At the PBE level, Cs2 Cu1 Nb1 Se4 (Fddd) shows a calculated smallest direct gap of 2.084 eV.

At the GW (G0W0@PBE) level, KInClBr (P4mm) (+2% biaxial strain in the (100) plane) shows a calculated smallest direct gap of 4.324 eV.

At the AM05 level, ordered Sc0.75In0.25N (R-3m) (ε_[1-100] = +1.5%, uniaxial) shows a calculated smallest direct gap of 1.534 eV.

At the LDA level, SnGeSb4Te8 (R-3m) (+1.6% uniaxial strain along [11-20], other dimensions held) shows a calculated smallest direct gap of 0.159 eV.

At the HSE06@PBE level, Ba2 O9 Sn1 Sr1 Zr2 (P3m1) (under an applied pressure of 16 GPa) shows a calculated smallest direct gap of 6.304 eV.

At the B3PW91 level, Br2 Cu1 Li1 (P-4m2) (biaxial ε∥ = -0.75%, (001) plane) shows a calculated smallest direct gap of 3.076 eV.

According to PBEsol, cubic CsPbF3 has a calculated smallest direct gap of 2.334 eV.

At the HSE06@PBE level, LiH (Fm-3m) (+2% biaxial strain in the (001) plane) shows a calculated smallest direct gap of 3.946 eV.

According to GW (G0W0@PBE), ordered Sc0.5In0.5N (P4/mmm) (-3% [110] uniaxial strain, lateral dimensions fixed) has a calculated smallest direct gap of 1.756 eV.

According to LDA+U, Cu1 K1 O1 (I4/mmm) has a calculated smallest direct gap of 1.776 eV.

According to GFN1-xTB (tight binding), ordered Ge0.5Si2.5N4 (Pm) has a calculated smallest direct gap of 4.113 eV.

At the GLLB-SC level, O5 Si1 W1 (Pm) shows a calculated smallest direct gap of 4.307 eV.